Within DFT-r2SCAN, InPd4Sb3 in Imm2 is found to have a bulk modulus B_0 of 116 GPa.
Within DFT-PBEsol, YZr3Cu2 in P4mm is found to have a bulk modulus B_0 of 98 GPa.
Within DFT-PBEsol, Co4NiCu in P3m1 is found to have a bulk modulus B_0 of 224 GPa.
ordered Cd0.5Zn0.5S0.75Se0.25 in Cm was studied in DFT-PBEsol, where its bulk modulus B_0 equals 66 GPa.
Ta6Mo3W2Co in Immm was studied in DFT-r2SCAN, where its bulk modulus B_0 equals 244 GPa.
Y4Ru3Ni in I4/mmm was studied in PET-OMat-S (machine-learned potential), where its bulk modulus B_0 equals 102 GPa.
Within DFT-PBEsol, PdPt3Te5Se3 in R3 (remark: doubtful: differences from other cells or methods may come from unequal k-meshes, smearings or other settings) is found to have a bulk modulus B_0 of 109 GPa.
ordered PbSnSe0.5Te1.5 in C2/m was studied in PET-MAD-S 1.6 (machine-learned potential), where its bulk modulus B_0 equals 41 GPa.